Simulation summary

We ran GGA-PBEsol on IrCuS4 in Cmmm, No. 65 and found that its computed band gap is 0.00 eV.

We ran B3PW91 on lapieite (CuNiSbS3) (under biaxial strain of +1% in the (001) plane) and found that its computed band gap is 1.80 eV.

We ran HSE on LaLuCu2O5 in Cm, No. 8 and found that its computed band gap is 0.00 eV.

When AuIn3P2Te2 in P-4m2 is calculated with PBEsol+D3(BJ), the computed band gap is 0.00 eV.

When Pb5SnSe3S3 in P4/mmm is calculated with DFT-LDA, the computed band gap is 0.00 eV.

We ran HSEsol on RuNi2Pt2Pd in P4/mmm (-2% biaxial strain in the (001) plane) and found that its computed band gap is 0.00 eV.

We ran r²SCAN on LaY4ScO9 in Cm, No. 8 and found that its computed band gap is 4.25 eV.

When Rb2Ag2ZrSe4 in C222 is calculated with PBE0, the computed band gap is 3.15 eV.